First-principles data

Crystal  Symmetry  Theory  Remark  Energy of mixing from WC and MoC in the P-6m2 structure [meV/atom]
rhombohedral MoW<sub>2</sub>C<sub>3</sub>  R32, rhombohedral  r2SCAN  doubtful: it includes the strain energy of another functional's geometry  -0.181